{"compound": "a-InGaZnO₄ (low density, 5.53 g/cc)", "system": "O atom (bonded to 1 Ga and 2 Zn; 2.69 Å from the defect) at interstitial H (charge +1; as a hydroxyl; nearest metals Zn at 2.5 Å, Ga at 2.7 Å, In at 2.8 Å, Zn at 2.9 Å and Zn at 3.0 Å)", "method": "r²SCAN", "remark": "such values missed their lab check; a learned potential made the glass", "C_Q (e²qQ/h) of ¹⁷O [MHz]": 5.16, "EFG asymmetry parameter η": 0.20}